## Ba2RuRhSn2 (space group P-4m2, No. 115)
PET-MAD-S 1.6 (machine-learned potential) results
formation enthalpy: -0.53 eV/atom

## Pb3Si2C3 (space group Fmm2, No. 42)
HSE06 results
atomic volume: 19.5 Å³/atom